{"compound": "hexagonal Y₄GaN₃", "space_group": "P6₃/mmc", "system": "Nᵢ⁰, 48-atom supercell, elemental reference states", "method": "r2SCAN+D3(BJ)", "formation energy [eV]": -0.20}